orthorhombic Ag₃Te₂S [Cmcm, no. 63] was studied in r²SCAN+rVV10, where its plasma energy ħω_p equals 2.75 eV, its √⟨v_F²⟩ equals 5.16 ×10⁵ m/s, its figure of merit ρ0λ equals 34.8 ×10⁻¹⁶ Ω m², its min. plasma freq. equals 1.16 eV, its maximum Drude plasma frequency equals 3.82 eV and its best-axis ρλ equals 18.5 ×10⁻¹⁶ Ω m².
orthorhombic HfZrTiRh [Imm2, no. 44] was studied in r2SCAN meta-GGA, where its plasma energy ħω_p equals 2.82 eV, its √⟨v_F²⟩ equals 2.79 ×10⁵ m/s, its figure of merit ρ0λ equals 19.2 ×10⁻¹⁶ Ω m², its min. plasma freq. equals 2.25 eV, its maximum Drude plasma frequency equals 3.28 eV and its best-axis ρλ equals 15.1 ×10⁻¹⁶ Ω m².